Computed values

Calculations on an O atom (bonded to 2 Si at 1.62 Å with an angle of 131°; 3.5 Å from the defect's centre; 2.0 Å into the amorphous SiO2 from the interface) at a Si dangling bond (backed by three Si) with added Cl (charge 0; 0.4 Å into the Si from the interface) in a stack of nitrided SiO₂ on (001) silicon with PBEsol ΔSCF on HSE06 geometries (remark: atoms' shifts narrowly missed their lab check; one small model of the interface) yield a core-level shift (CLS) of O 1s from its mean binding energy inside the pristine (defect-free) amorphous SiO₂ of -0.31 eV, an O 1s initial-state shift with respect to the average binding energy in the interior of the amorphous SiO₂ without the defect of -0.03 eV and a final-state shift ΔE_FS(O 1s) vs. the mean line inside a-SiO₂ without the defect of -0.28 eV.